| formula | space group | case | theory | remark | result |
|---|---|---|---|---|---|
| NbCrPt6 | P4/mmm | Fe substituting for Cr, 1 in 4 | r²SCAN | - | unit-cell parameter a 3.947 Å; c 7.852 Å; average bond length at the dopant site (12 nearest neighbors) 2.785 Å; change in average atomic volume -0.179 % |
| tetragonal YZn2Ga2 | P4/nmm | - | SevenNet-0 (machine-learned potential) | - | E_f -0.4 eV per atom |
| cubic Zr4Co7Ge6 | Im-3m | Al dopant on a Co site (6-fold site), sublattice concentration 1/14 | HSE | - | ΔE_sub 1.5 eV |
| Nb3ReSe8 | - | Ta substituting for Nb (site 3 of 3) in a sheet, 1 in 9 | HSEsol | - | net magnetic moment of the simulation cell (spin only) 0.000 Bohr magnetons; maximum spin magnetic moment on a single atom 0.373 Bohr magnetons |
| cubic Y2PdAg | Fm-3m | - | PET-OMAD-S (machine-learned potential) | - | E_f -0.6 eV per atom |
| trigonal Ba3RuFe2O9 | P-3m1 | neutral Fe vacancy, 30-atom supercell | r²SCAN | - | mean radial shift ⟨Δr⟩ of the defect's first neighbours (negative if inward) 0.222 Å; maximum change in position of a host atom 0.268 Å |
| tetragonal RhPdZnAl(110) slab | P4mm | 8.5 Å thick film | BEEF-vdW | - | vacuum work function 5.0 eV |
| HfZr2TaN4 | P-6m2 | - | HSE | - | electronic DOS in a window of about ±0.4 eV centered on the Fermi energy 0.267 states/eV per atom |
| tetragonal ordered PbSnS1.5Se0.5 | P4mm | - | DFT-LDA | doubtful: the gap is so narrow that the bands may be inverted | orientationally averaged effective hole mass (harmonic average) 0.167 m0 |
| Ti3Co | Imm2 | (100) surface, 7.1 Å film | r²SCAN | - | electronic DOS in a window of about ±0.2 eV centered on the Fermi energy 1.219 states/eV per atom |
| monoclinic ordered RbCuMnTe0.5S1.5 | C2 | - | r²SCAN | not the ground state; doubtful | electron effective mass m* 1.25 m0 |
| orthorhombic La2YNi(100) slab | Pnma | 10.4 Å thick film | DFT-LDA | - | vacuum work function 3.1 eV |
| monoclinic ordered La4SbSe2.5S0.5 | Cm | distant pair | PET-MAD-S 1.6 (machine-learned potential) | - | binding energy E_b of the defect pair (negative for attraction) 0.017 eV |
| tetragonal Ba3Ru4Ga4 | I-42m | neutral O in an interstitial position, 33 atoms per supercell, pure elements as reference | r²SCAN | - | formation enthalpy -2.8 eV |
| orthorhombic NbCoAs(010) slab | Pnma | 5.6 Å thick film | PET-MAD-S 1.6 (machine-learned potential) | - | E_surf 2.2 J/m² |
| monoclinic Hf2RuSi2 | C2/m | - | optPBE-vdW | - | electronic DOS in a window of about ±0.2 eV centered on the Fermi energy 0.439 states/eV per atom |